Calculated properties

Crystal & Symmetry & Theory & Result & experiment \\
\hline
Zr6CdPb & P-6m2, no. 187 & DFT (r2SCAN) & density 7.97 g/cm³; cohesive energy 4.90 eV/atom; states at Fermi level 0.56 per eV per atom & - \\
calcium acetylide & C2/m, no. 12 & DFT (r2SCAN) & density 2.19 g/cm³; energy above competing phases 103 meV/atom; cohesive energy 5.90 eV/atom & CaC2 (tetragonal, I4/mmm): density 2.22 g/cm³ (298 K) \\